According to DFT-r2SCAN, RbKReH9 in Pnma has a me*[001] of 3.1 m₀, a me*[010] of 4.7 m₀ and an electron mass parallel to the a-axis of 4.8 m₀. At the DFT-r2SCAN level, the Y-Ni-Cu compound Y8NiCu2 in C2/m shows a distance between the nearest yttrium and copper atoms of 2.74 Å and a distance between the nearest yttrium and nickel atoms of 2.91 Å. According to DFT-r2SCAN, the Sr-Pd-In compound Sr2Pd3In in R-3m has a cell volume per atom of 21.9 A^3/atom. According to DFT-r2SCAN, the Mg-Pd-Ga compound MgPd14Ga in P4/mmm has a PDOS(EF) of palladium 4d orbitals per eV per atom of Pd of 1.19, a PDOS(EF) of gallium 4s orbitals per eV per atom of Ga of 0.086 and a PDOS(EF) of gallium 4p orbitals per eV per atom of Ga of 0.19. According to r²SCAN+rVV10, K6Na3AlSb4 (potassium sodium aluminum antimonide) in P6_3/mmc has an average atomic basin volume of potassium from Bader analysis of 24.2 Å^3, an average atomic basin volume of sodium from Bader analysis of 11.9 Å^3, an average atomic basin volume of aluminum from Bader analysis of 15.2 Å^3 and an average atomic basin volume of antimony from Bader analysis of 66.7 Å^3. According to r²SCAN+rVV10, C26H20N2O2S4 in P-1 has an electron effective mass at 7° from the c axis of 4.8 m₀ and an effective mass of electrons (9° from the normal to the a–c plane) of 16 m₀. According to DFT-r2SCAN, BaCe2NiS5 (barium cerium nickel sulfide) in I4/mcm has an absolute value of eQV_zz/h at the nickel nucleus of 30.9 MHz and a highest-frequency Ni NQR line of 15.7 MHz. According to DFT-r2SCAN, SrAg6F8 (strontium silver fluoride) in R-3 has an E_f of -1.72 eV/atom. According to DFT-r2SCAN, BaEuZn2O2Se2 in P3m1 has a cell volume per atom of 21.5 A^3/atom. According to DFT-r2SCAN, La2RuPd3Ge4 (lanthanum ruthenium palladium germanide) in P-4m2 has a resistivity × MFP, worst axis of 99.9 ×10⁻¹⁶ Ω m². At the r²SCAN+rVV10 level, MnRuSb6 (manganese ruthenium antimonide) in C2/m shows a PDOS(EF) of manganese 3d orbitals per eV per atom of Mn of 0.066, a PDOS(EF) of ruthenium 4d orbitals per eV per atom of Ru of 0.037, a PDOS(EF) of antimony 5s orbitals per eV per atom of Sb of 0.004 and a PDOS(EF) of antimony 5p orbitals per eV per atom of Sb of 0.022. According to DFT-r2SCAN, Li2TcO4 (lithium technetium oxide) in I-42d has a hole effective density of states (Nv) at 300 K of 2.9e+20 cm^-3, a separation of the two highest valence bands in the VBM spin channel of 0.00 eV and a depth of the opposite-spin valence-band top below the VBM of 2.75 eV. At the DFT-r2SCAN level, Y6CO3N2 in C2/m shows a principal EFG component Vzz at the C site of 0.26 ×10²¹ V/m², a (Vxx − Vyy)/Vzz at the C site of 0.01, a principal EFG component Vzz at the N site of 0.76 ×10²¹ V/m², a (Vxx − Vyy)/Vzz at the N site of 0.01, an absolute value of eQV_zz/h at the nitrogen nucleus of 0.374 MHz and a highest-frequency N NQR line of 0.281 MHz. According to r²SCAN+rVV10, LiCeTeSe in R3m has a me* in the ab plane of 2.9 m₀ and a me*[001] of 2.3 m₀. At the DFT-r2SCAN level, the Y-Cu-Pb compound YCuPb in P6_3mc shows a distance between the nearest copper and lead atoms of 2.74 Å and a distance between the nearest yttrium and copper atoms of 2.93 Å. According to r²SCAN+rVV10, Rb2Np2PuSe6 (rubidium neptunium plutonium selenide) in C2/m has a cell volume per atom of 33.8 A^3/atom.